At the LAK on r²SCAN geometries level, GaAs (F-43m) with P on 6.25% of the As sites (1.4×10²¹ cm⁻³) (periodic array of neutral dopants, at the undoped r2SCAN lattice, no spin-orbit coupling) (remark: not checked against measurements) shows a free-carrier-to-dopant ratio n<sub>free</sub>/N<sub>dop</sub> (carriers in host bands) of 0.00.
According to G₀W₀@r²SCAN + r²SCAN relaxation energies, a Co interstitial defect (Co<sub>i</sub>) in cubic InAl<sub>3</sub>As<sub>4</sub> in P-43m (chemically ordered alloy) (remark: a lower state may be missing; less sure for a partly filled d or f shell; not converged with the cell's size; not checked against measurements) has an acceptor ionization energy (1-/0) of 2.13 eV.
At the PBEsol on r²SCAN geometries level, Ru at the Ni position (Ru<sub>Ni</sub>) in cubic nickel disilicide (NiSi<sub>2</sub>) in Fm-3m (remark: not checked against measurements) shows a defect formation energy of dissolved Ru, chemical potentials fixed by bulk Ru and bulk Ni of -0.41 eV.
According to harmonic transition-state theory on r²SCAN+rVV10//rev-vdW-DF2, the reaction Al(CH3)3* → Al(CH3)2* + CH3* on Al-terminated γ-TiAl(110) precovered with 17.5 F per nm² (1.37 nm² cell) (remark: the same calculation in rev-vdW-DF2 missed its lab check on clean surfaces' barriers; the surface itself rearranges; the layer rearranges into a lower form than its reference; the layer has a lower arrangement that the search missed; the barrier may be too high, as the path starts above the reactants' lowest state; the search may have missed a lower arrangement of the layer; may include a further rebuilding of the surface; the slab's lower magnetic state isn't used) has a base-10 logarithm of the per-site reverse rate constant in s⁻¹ at 300 °C and unit coverages of -4.6.
According to LAK on r²SCAN geometries, an O atom (bonded to 4 In; 3.54 Å from the defect) at an O vacancy holding one H (charge +1; as H on metal; the missing O was bonded to 4 In; nearest metals In at 2.0 Å, In at 2.3 Å, In at 2.4 Å, In at 2.8 Å and In at 4.0 Å) in In<sub>2</sub>O<sub>3</sub> in the amorphous phase (remark: such values missed their lab check; a learned potential made the glass) has a nuclear quadrupole coupling constant C_Q of ¹⁷O of 2.02 MHz.
According to HSE06, interstitial Ru in zinc-blende ZnS in F-43m has a nearest-neighbour Ru–S distance, charge state +2 of 2.57 Å, a nearest-neighbour Ru–Zn distance, charge state +1 of 2.55 Å, a nearest-neighbour Ru–Zn distance, charge state 0 of 2.49 Å and a nearest-neighbour Ru–S distance, charge state -1 of 2.29 Å.
According to r²SCAN+rVV10, an O atom (in C4H13HfN2O; bonded to H and Hf, and to Zr of the surface) of the adsorbed product of the step O-Hf(NMe2)3* + H2O → O-Hf(NMe2)2(OH)* + HNMe2 (earlier: Hf(NMe2)4 binds at O-H and loses NMe2 as HNMe2) on hydroxylated monoclinic ZrO<sub>2</sub> (001) facet with 7.5 μ-OH groups per nm² (coverage 0.93 × 10¹⁴ cm⁻²) (remark: the product may have lower forms) has a bonded O–H distance of 0.96 Å, a bonded O–Hf distance of 2.08 Å, an adsorbate–substrate bond distance d(O–Zr) of 2.25 Å and a z coordinate relative to the highest non-hydrogen atom of the slab without adsorbate of 0.9 Å.
At the r2SCAN level, VN in Fm-3m (in shear on (111) along [11-2], other stresses relaxed) (remark: in r2SCAN the structure is unstable, or nearly so, even before it's strained) shows a relative volume change at 21% shear strain of 2.1 %, a relative volume change at 24.5% shear strain of 3.0 %, a relative volume change at 28% shear strain of 4.2 %, a relative volume change at 31.5% shear strain of 5.5 %, a relative volume change at 35% shear strain of 7.2 % and a relative volume change at 38.5% shear strain of 9.0 %.
At the r²SCAN on HSE06 geometries level, Ga on Al's site next to Si on Al's site in theta-Al2O3 in C2/m (charge 0, spin 1/2, on the Al site with 4 O at a mean 1.77 Å and the Al site with 4 O at a mean 1.77 Å, about C1 symmetry, nucleus: O with 1 Si at 1.72 Å and 3 Al at 1.99 to 2.13 Å, 1.72 Å from the atom with the most spin) (remark: this charge is never the stable one) shows a C<sub>Q</sub>(¹⁷O) of -3.33 MHz and a spin density integrated over the atom's Voronoi cell of 0.060 electrons.
According to HSE06 + one-dimensional multiphonon theory, Mo at the Si position (Mo<sub>Si</sub>) in zincblende silicon carbide (M<sub>tot</sub> = 0 μ_B at q = +2, M<sub>tot</sub> = 1 μ_B at q = +1) (remark: other routes probably dominate; such values missed their lab check badly, and real capture can be far faster) has a σ<sub>p</sub>(T = 300 K) for direct multiphonon capture of a hole at a defect of charge +1 of 3.5e-24 cm², a σ<sub>p</sub>(T = 450 K) for direct multiphonon capture of a hole at a defect of charge +1 of 7.5e-24 cm², a hole capture coefficient C<sub>p</sub> at 300 K by direct multiphonon capture, initial charge state +1 of 3.1e-17 cm³/s and an apparent activation energy E<sub>σ</sub> for hole capture at charge +1, from the cross-section near 300 K of 0.05 eV.
According to rev-vdW-DF2, the reaction Pt(CH3)3(Cp)* → Pt(CH3)3* + (Cp)* on Si-terminated PtSi(011) (axes b < a < c) precovered with 5.7 Cl per nm² (slab area 1.58 × 10⁻¹⁴ cm² per cell) (remark: this method missed its lab check on clean surfaces' barriers; the surface itself rearranges; the layer rearranges into a higher form than its reference, and a lower one may exist; DFT didn't follow the whole path) has a forward barrier E<sub>a</sub>,fwd, referenced to the adsorbed reactant of 1.09 eV and a TS energy vs. gas-phase reactant of 0.66 eV.
According to DD-PBE0 on HSE06 geometries, Ca on Al's site next to Mg on Al's site in wurtzite AlN in P63mc (charge 0, spin 1, about Cs symmetry, nucleus: Al with 4 N at 1.86 to 1.94 Å, 1.94 Å from the atom with the most spin) (remark: the ground state is unsure) has a ²⁷Al nuclear quadrupole coupling constant (NQCC) of 8.94 MHz and a spin density integrated over the atom's Voronoi cell of -0.001 electrons.